Al7BN8 (Cm), W dopant on an Al site, ordered alloy, Wyckoff position 4b, coordinated by 4 N at an average distance of 1.90 Å by HSE06 → distance from the W atom to its nearest neighbour, N (charge +3) 1.81 Å, displacement of the W atom from the lattice site (charge +3) 0.13 Å, distance from the W atom to its nearest neighbour, N (charge +2) 1.81 Å, displacement of the W atom from the lattice site (charge +2) 0.16 Å, distance from the W atom to its nearest neighbour, N (charge +1) 1.92 Å, displacement of the W atom from the lattice site (charge +1) 0.21 Å
gaseous AlMe3(OMe2), name: (dimethyl ether)trimethylaluminium by CCSD(T)//ωB97X-D3(BJ) (remark: not checked against measurements) → vertical ionization energy 9.05 eV, adiabatic ionization energy 7.89 eV, adiabatic electron affinity (the anion is in loosely held pieces) 0.67 eV, anion vertical detachment energy (the anion is in loosely held pieces) 4.30 eV
reaction Ru(dmpd)2* → Ru(CH3C(CH)CHC(CH2)CH3)(dmpd)* + H* on Ru(0001) precovered with 5.0 H per nm², 1.59 nm² cell, dmpd: 2,4-dimethylpentadienyl by r2SCAN+rVV10//rev-vdW-DF2 (remark: the same calculation in rev-vdW-DF2 missed its lab check on clean surfaces' barriers; the search may have missed a lower arrangement of the layer; the barrier may be too low, as DFT didn't follow the whole path; no saddle, as the path falls straight to the products; the top lies below the separated reactants or products) → energy of the proposed path's top above the adsorbed reactant -0.14 eV
[Ni(NH3)4(H2O)2]2+ in water, octahedrally coordinated, triplet spin state by B3LYP-D4/C-PCM with no outer waters → highest harmonic wavenumber 3833 cm-1
gaseous AlH2(CF3), name: dihydrido(trifluoromethyl)aluminium by r2SCAN-D4//ωB97X-D3(BJ) (remark: this method's mean absolute error is over its lab check's limit) → vertical ionization energy 10.89 eV
clean (100) surface of TiN, reaction [C6H6N]* + WCl5 → Cl* + [C6H6N]WCl4 at a full inhibitor layer of aniline (bound by aniline → C6H6N* + ½ H2; 4.5 per nm²), surface cell area 1.78 nm², p = 10 Pa by transition-state theory on optB88-vdW//r2SCAN+rVV10 (remark: not checked against measurements; in the adsorbed product the ligand only bridges to the surface; the separated products may be too high; with estimated vibrations) → Arrhenius activation energy of desorption of the gaseous product (400 °C) 1.23 eV, log10 of the rate constant of desorption of the gaseous product in s⁻¹ (400 °C) 10.6
fluorine substituting for oxygen in amorphous indium zinc oxide with In:Zn = 2:1, O site with original O–In bond lengths of 2.10, 2.18, 2.26 and 2.26 Å, EF at the CBM, referenced to ½F2 and ½O2 by HSE06 (relaxed in HSE06) (remark: a learned potential made the glass; not checked against measurements; one site in one model) → formation energy (charge +1) -1.56 eV
amorphous phase of InGaZnO4 (270 K/ps quench), Ga atom (bonded to 5 O; to 4 O without the defect; 2.95 Å from the defect) at interstitial H (charge -1; as a hydroxyl; nearest metals Zn at 2.6 Å, In at 2.7 Å, In at 2.7 Å, In at 2.7 Å and In at 2.9 Å) by r²SCAN (remark: not checked against measurements; a learned potential made the glass; it may ionize in a larger cell; metals trap two of the electrons, and in HSE06 such forms are almost never as stable as charge +1; without the cell's charged background, about 0.2 eV higher per unit of positive charge; with the core hole its sign may differ) → initial-state Ga 1s binding-energy shift (relative to its element's mean in the defect-free film) -0.22 eV, initial-state Ga 1s binding-energy shift (relative to the same atom without the defect) -0.11 eV
wurtzite BeO (P63mc), interstitial Mg by r²SCAN (remark: the guest may have taken a host atom's site; may be far off, from a poor partition) → Bader charge of the Mg atom (defect charge 0) 1.71 e
low-cristobalite SiO2(101) carrying 4.9 single silanol (≡Si–OH) sites per nm², etch step (*O)3TiF + HF(g) + H2O(g) → (*O)2TiF2···*OH + H2O(g) (HF adding across the Ti-O back bond, with H2O as the proton's relay; Ti in place of the reacting Si atom), in-plane cell area of 1.63 nm² by HSE06-D3(BJ)//r2SCAN+rVV10 with a CCSD(T) cluster correction (remark: r2SCAN+rVV10 missed its lab check on barriers) → transition-state energy (relative to the separated reactants) -1.11 eV, reverse barrier (from the adsorbed products) 0.17 eV
CCCHCC adsorbate on the Al/Rh-terminated RhAl(110) facet by rev-vdW-DF2 (remark: this method missed its lab check) → formation energy (against CH4(g) and H2(g)) 8.26 eV
atomic H adsorbed on Al-terminated θ-CuAl2(001) precovered with 2.2 acac per nm², 1.83 nm² cell, acac: acetylacetonate by optB88-vdW//rev-vdW-DF2 (remark: the same calculation in rev-vdW-DF2 missed its lab check on clean surfaces; the layer has a lower arrangement that the search missed) → formation energy (against H2(g)) -0.32 eV